compound & symmetry & system & method & V/N [Å^3/atom] \\
\hline
Pd-Ni-Sn compound PdNiSn₄ & P4/mmm, #123 & pressurized to 6 GPa & HSE06 & 20.2 \\